Calculated properties

## reaction Co(iPr-amd)2(g) + 2 SiH3Cl(g) → CoSi2(s) + 4 CH3CCH(g) + 2 CH3CN(g) + 8 H2(g) + N2(g) + 2 HCl(g), iPr-amd: N,N'-diisopropylacetamidinate
RPBE//rev-vdW-DF2 results
remark: this method missed its lab check, putting depositions too far uphill
electronic energy change of the reaction, ΔE: 10.13 eV
free energy of reaction, ΔG_r, at 200 °C and a partial pressure of 1 bar for each gas: -1.54 eV
free energy of reaction, ΔG_r, at 300 °C and a partial pressure of 1 bar for each gas: -3.55 eV
free energy of reaction, ΔG_r, at 400 °C and a partial pressure of 1 bar for each gas: -5.57 eV

## bare (110) face of NiAl, C atom (in a molecule with no bond to the surface; bonded to 3 C and Pt) of intact adsorbed Pt(MeCp)Me3, adsorption density 1.08 nm⁻²
r2SCAN on r2SCAN+rVV10 geometries results
net Bader charge of the carbon atom in the ground state: -0.12 e

## the reaction SiH2I2* → SiHI2* + H* on Co/Si-terminated CoSi(100) precovered with 3.4 CH2CHCH2 per nm², 1.17 nm² cell
rev-vdW-DF2 results
remark: not checked against measurements; the layer rearranges into a higher form than its reference, and a lower one may exist; it may split as it lands
reaction energy with each species adsorbed separately: -0.13 eV

## tetragonal (P42/nmc) Hf₀.₅Zr₀.₅O₂ co-doped with 6.25 at.% La and 6.25 at.% P (cation basis), zero pressure, one Hf₁₄Zr₁₄La₂P₂O₆₄ SQS
r2SCAN+rVV10 results
remark: this method missed its lab check; the polar phase is strongly distorted; a more distorted form of the stress-free polar phase is lower; the tetragonal cell is distorted, and is tetragonal only on average
relative energy (polar Pca2_1 phase = 0): -129.2 meV per formula unit

## amorphous In-Zn oxide (In:Zn = 2:1), In atom (bonded to 5 O; 2.73 Å from the defect) at an O vacancy (charge +2; the missing O was bonded to 3 In and 1 Zn; nearest metals In at 2.3 Å, Zn at 2.4 Å, In at 2.7 Å, In at 2.8 Å and In at 3.0 Å)
LAK on r2SCAN geometries results
remark: such values missed their lab check, which had only other elements; a learned potential made the glass; includes a lasting rearrangement of the glass
C_Q(¹¹⁵In): -305 MHz

## rutile SnO2 (space group P42/mnm), Sb on Sn's site next to Zn on Sn's site, charge +1, spin 1, about C1 symmetry, nucleus: Sn with 6 O at 2.02 to 2.17 Å, 4.92 Å from the atom with the most spin
DD-PBE0 on HSE06 geometries results
Voronoi spin population of the atom: -0.007 electrons

## interstitial C defect in the near-interface region of a SiO₂/4H-SiC(11̄00) stack, 2.4 Å into 4H-SiC from interface 1, bonded to 1 C + 2 Si at charge +2 and to 1 C + 3 Si at charge -2
HSE results
remark: one site in one model; the defect moves or rebonds away from this site
spin-only total magnetic moment of the supercell, charge state 0: 0.00 Bohr magnetons
shortest bond length of the C atom, to C, charge state 0: 1.528 angstrom
IAO charge of the C atom, charge state 0: -0.81 e

## low-density a-InGaZnO₄ model with ρ = 4.75 g·cm⁻³, H atom (of a hydroxyl; nearest O at 0.967 and 2.42 Å; its O has Ga at 1.88 Å (which has 4 O), In at 2.14 Å (4 O)) at two interstitial H from a split H2 (charge 0; as one H on metal and a hydroxyl; the metals nearest to either H are Zn at 1.9 Å, In at 1.9 Å, Ga at 2.4 Å, In at 2.5 Å and Zn at 3.2 Å)
LAK on r2SCAN geometries results
remark: such values missed their lab check, which had only other elements; a learned potential made the glass
²H quadrupole coupling C_Q (eQV_zz/h): 0.297 MHz
η_Q: 0.10

## 4H-SiC, pair made of a substitutional Al impurity at the Si site and a substitutional vanadium impurity at the Si site, ground-state configuration in each charge state
r²SCAN results
remark: not checked against measurements
minimum principal component of the elastic dipole tensor, charge state -1, Fermi level at the valence band maximum (positive for expansion): 8.7 eV
elastic dipole P_mid (intermediate eigenvalue, positive for outward expansion of the crystal), charge -1, E_F = VBM: 9.9 eV
elastic dipole tensor, max. principal value (q = -1, E_F at VBM, > 0 for expansion): 13.0 eV

## a-InGaZnO (In:Ga:Zn = 1:3:2), O atom (bonded to 1 In, 1 Ga and 1 Zn; to 2 In and 1 Ga without the defect; 3.60 Å from the defect) at an O vacancy (charge 0; the missing O was bonded to 2 In, 1 Ga and 1 Zn; nearest metals In at 1.8 Å, Zn at 1.9 Å, In at 2.3 Å, Zn at 3.2 Å and Ga at 3.2 Å)
LAK on r2SCAN geometries results
remark: such values missed their lab check; a learned potential made the glass; includes a lasting rearrangement of the glass
electric quadrupole coupling constant C_Q of the O-17 nucleus: 3.40 MHz

## SiH(SiH₃)₂-H + F⁻ (aqueous Si-H cleavage, Si cluster model), no additional explicit waters, 1 M etchant, associative pathway
DLPNO-CCSD(T)/CBS//B3LYP-D4 plus ωB97M-V/SMD solvation results
remark: this method missed its lab check; the change with temperature is unreliable; rough, as its top isn't a saddle; with so few waters the barrier may be far off
per-bond log10 TST rate (rate in s⁻¹) for 1 M etchant at T = 80 °C: 0.2

## MgZn3Se4 (space group P-43m), Nb on Mg's site, an ordered alloy
HSE results
remark: a charge may not be stable
highest stable charge state: 3 e

## polar Pca2₁ phase of Hf₀.₂₅Zr₀.₇₅O₂ with 12.5 cat.% La and compensating vacancies on 3.12% of O sites, zero pressure, one Zr₂₁Hf₇La₄O₆₂ SQS
DFT-LDA results
remark: not checked against measurements; the polar phase is strongly distorted
unit-cell parameter a: 5.199 angstrom
lattice parameter b: 5.084 angstrom
c-axis lattice constant: 5.134 angstrom

## α-cristobalite SiO₂(101) with a single-silanol density of 4.9 nm⁻², reaction O-H* + SiH3(NsBu2) → O-SiH2(NsBu2)* + H2 (first ligand exchange; NsBu2 = di-sec-butylamido), simulation cell of area 1.63 nm²
RPBE//r2SCAN+rVV10 results
remark: not checked against measurements
initial-state adsorption energy ΔE_ads (negative if energetically favourable): 0.26 eV
ΔE from infinitely separated reactants to infinitely separated products: -0.43 eV
reaction energy from separated reactants to separated products at the most favorable site found: -0.72 eV
ΔE_rxn from separated reactants to products still adsorbed on the surface: -0.41 eV
desorption energy of the gas-phase product: -0.02 eV

## Si–Br bond cleavage by F⁻ in Si(SiH₃)₃–Br (a cluster model of halogen-etched silicon) in aqueous solution, associative pathway, 6 additional explicit waters, etchant concentration 1 mol/L
LC-ωPBE-D3(BJ)/SMD//B3LYP-D4 results
remark: this method missed its lab check; the change with temperature is unreliable; rough, as its top isn't a saddle
per-bond log10 TST rate (rate in s⁻¹) for 1 M etchant at T = 80 °C: 7.5

## aqueous cleavage of the Ge-H bond of Ge(GeH3)3-H (a cluster model of germanium) by acid hydrolysis with H3O⁺, reactants plus 3 explicit H2O, etchant conc. 1 M, direct non-adduct route
ωB97M-V/SMD//B3LYP-D4 results
remark: this method missed its lab check; ωB97M-V's barriers for Ge and SiGe are far above those from measured etch rates
Gibbs free energy of activation ΔG‡ at 25 °C for the greatest climb from the reactants or any previously reached minimum: 143.2 kJ mol⁻¹
per-bond log10 TST rate (rate in s⁻¹) for 1 M etchant at T = 25 °C: -12.3
log10 of the bimolecular Eyring rate constant per bond (L mol⁻¹ s⁻¹, 25 °C, dilute limit): -12.3

## a-Ga-Zn-O (cation ratio Ga:Zn = 1:2), Ga atom (bonded to 5 O; 2.47 Å from the defect) at interstitial H (charge +1; as a hydroxyl; nearest metals Ga at 2.5 Å, Zn at 2.6 Å, Zn at 2.7 Å, Ga at 2.8 Å and Zn at 3.0 Å)
r²SCAN results
remark: not checked against measurements; a learned potential made the glass; includes a lasting rearrangement of the glass; without the cell's charged background, about 0.2 eV higher per unit of positive charge; with the core hole its sign may differ
Ga 1s binding energy shift without final-state effects, relative to the Ga average in the defect-free film: 0.35 eV
ΔE_B(Ga 1s, initial state) with respect to the same site in the defect-free cell: 0.15 eV

## amorphous In-Ga-Zn oxide (In:Ga:Zn = 3:2:1), O atom (bonded to 1 In and 2 Ga at 1.84 to 2.12 Å), defect-free, quenched sample 7
r2SCAN with semicore states results
remark: such values missed their lab check; a learned potential made the glass
electric quadrupole coupling constant C_Q of the O-17 nucleus: 4.49 MHz

## reactant complex of the gas-phase protolysis MoO2(acac)2 + CH3OH → MoO2(CH3O)(acac) + Hacac, singlet; Hacac: acetylacetone (enol), acac: acetylacetonate
r2SCAN-D4//ωB97X-D3(BJ) results
remark: not checked against measurements
ΔH_298 with respect to the isolated reactants: -35.9 kJ mol⁻¹

## InAl3As4 (space group P-43m), Li on Al's site, an ordered alloy
HSE results
remark: may be too deep; not converged with the cell's size
(0/-) defect level above the top of the valence band: 0.34 eV
(0/-) defect level below the bottom of the conduction band: 1.81 eV
(-/2-) defect level above the top of the valence band: 0.60 eV
(-/2-) defect level below the bottom of the conduction band: 1.55 eV

## α-Al₂O₃ (space group R3̄c), C_Al-Mg_Al, charge -1, spin 1/2, about C1 symmetry, nucleus: Mg with 6 O at 1.94 to 2.10 Å, part of the defect, 2.96 Å from the atom with the most spin
PBEsol on HSE06 geometries results
e²qQ/h for ²⁵Mg: 6.79 MHz
Voronoi spin population of the atom: 0.003 electrons

## a free-standing (101) film of 8 cation layers cut from polar orthorhombic (Pca21) ZrO2, polar axis c, with 1 × (O added as a peroxide) on each face per 37 Å² cell
r2SCAN+rVV10 results
remark: not checked against measurements; it may have no barrier to the lower form; only metastable
mean QTAIM charge of the cations in cation plane 1 from the surface at the positive end of the polarization: 2.60 e
mean QTAIM charge of the cations in cation plane 2 from the surface at the positive end of the polarization: 2.67 e
mean QTAIM charge of the cations in cation plane 3 from the surface at the positive end of the polarization: 2.68 e
mean QTAIM charge of the cations in cation plane 4 from the surface at the positive end of the polarization: 2.68 e
mean QTAIM charge of the cations in cation plane 5 from the surface at the positive end of the polarization: 2.68 e
mean QTAIM charge of the cations in cation plane 6 from the surface at the positive end of the polarization: 2.69 e

## adsorbed bismuth cluster of 2 atoms on clean GaAs(110), most stable structure located, not reacted with the substrate
rev-vdW-DF2 results
remark: the same calculation in r2SCAN+rVV10 missed its lab check
average adatom–adatom binding energy per atom of the cluster, isolated-adatom reference (positive = attractive): 0.29 eV
energy to remove one atom from the cluster as an isolated adatom: 0.59 eV
cohesive energy per atom of the adsorbed cluster, including its bonding to the surface, vs. free atoms (positive = bound): 2.34 eV

## ZrHfO₄ (space group Pc), N_O, O site, 2 Hf + 1 Zr neighbours at a mean 2.11 Å, net moment 1 μB at charge +2 and 0 μB at charge +1, metastable form at charge +1
r²SCAN results
remark: this method missed its lab check
(2+/+) defect level above the top of the valence band: 1.36 eV
(2+/+) defect level below the bottom of the conduction band: 3.10 eV

## polar orthorhombic (Pca21) ZrO2 with Sc on 6.25% of the cation sites, compensating vacancies on 1.56% of the O sites and uncompensated vacancies on 3.12% of the O sites, stress-free, one quasi-random Zr30Sc2O61 cell, uniform polarization reversal with oxygen crossing the cation planes, through Pbcm
r2SCAN+rVV10 results
remark: not checked against measurements
barrier height for polarization switching: 126.6 meV per formula unit
energy difference between the reversed and initial states at fixed dopant positions: 13.7 meV per formula unit
spontaneous polarization P_s (half the switched charge along c): 66.2 μC cm⁻²

## gaseous Co(CO)(NO)(thf), name: carbonyl(nitrosyl)(tetrahydrofuran)cobalt
G0W0@ωB97X-D3(BJ)//ωB97X-D3(BJ) results
remark: not checked against measurements; spin-contaminated
vertical ionization energy from occupied level 7 (counted from the HOMO, degenerate levels as one): 8.6 eV
vertical ionization energy from occupied level 8 (counted from the HOMO, degenerate levels as one): 9.5 eV
vertical ionization energy from occupied level 9 (counted from the HOMO, degenerate levels as one): 11.3 eV
vertical ionization energy from occupied level 10 (counted from the HOMO, degenerate levels as one): 11.4 eV
vertical ionization energy from occupied level 11 (counted from the HOMO, degenerate levels as one): 13.2 eV
vertical ionization energy from occupied level 12 (counted from the HOMO, degenerate levels as one): 13.3 eV

## initially bare β-Si3N4(10-10), after adsorbing 4.5 H per nm², 1.32 nm² cell
r2SCAN+rVV10 results
remark: a rebuilt layer, which a real surface needn't reach
mean net atomic charge (Bader) before modification, surface N that gains 1 added H neighbours: -2.28 e
mean Bader charge of surface N bonded to 1 added H, after modification: -2.04 e
mean d(N–Si) of intact back bonds, pre-modification, surface N receiving 1 added H: 1.614 angstrom
d_bb(N–Si), mean over intact back bonds, after modification, surface N bonded to 1 added H: 1.695 angstrom

## surface reaction CH₃C(O)₂CHC(CH₃)O(ads) → acac(ads) + O(ads) on Pt(111), acac: acetylacetonate
rev-vdW-DF2 results
remark: this method missed its lab check
transition-state energy relative to the adsorbed reactant: 0.69 eV

## a-InGaZnO (In:Ga:Zn = 1:1:4), Zn atom (bonded to 3 O and 1 H; to 4 O without the defect; 2.00 Å from the defect) at an O vacancy holding two H (charge +2; as one H on metal and a hydroxyl; the missing O was bonded to 2 In and 2 Zn; nearest metals In at 1.9 Å, Zn at 2.1 Å, Zn at 2.2 Å, Ga at 3.1 Å and In at 3.2 Å)
LAK on r2SCAN geometries results
remark: such values missed their lab check; a learned potential made the glass
⁶⁷Zn NQCC (C_Q): 38.3 MHz

## single Ru adatom on Mg-substituted Ta(110) (Mg in 1/4 of the top layer)
transition-state theory on PBEsol results
remark: not checked against measurements; the search for paths was incomplete; the adatom is metastable, as it's lower once it enters or rearranges the surface; a saddle lies slightly off the traced path; the added element's arrangement is assumed; the prefactor is assumed, and may be tenfold off
adatom hop rate per path along the second-easiest diffusion direction at 25 °C: 9.2e-20 s⁻¹
adatom hop rate per path along the second-easiest diffusion direction at 100 °C: 2.9e-13 s⁻¹
adatom hop rate per path along the second-easiest diffusion direction at 250 °C: 7.9e-06 s⁻¹
adatom hop rate per path along the second-easiest diffusion direction at 400 °C: 0.11 s⁻¹

## CoO (100) surface, no adsorbates, reaction Co* + TiF4(g) → [1 Ti in Co's place, with 2 F adsorbed]* + CoF2(g) at a top Co atom (originally bonded to 5 O), cell area 1.42 nm²
HSE06-D3(BJ)//r2SCAN+rVV10 results
remark: not checked against measurements
reaction energy of the conversion: 1.09 eV

## beta-Ga2O3 (space group C2/m), P on O's site, on the O site with 3 Ga neighbours at a mean 1.87 Å, net spin 1 μB at charge +2 and 0 μB at charge +1, in a metastable form at charge +2
r2SCAN + one-dimensional multiphonon theory with HSE06 coupling results
remark: one charge is never the lowest (negative U); other routes probably dominate; such values missed their lab check badly, and real capture can be far faster
direct multiphonon electron capture cross-section at 300 K, charge state +2: 4.9e-21 cm²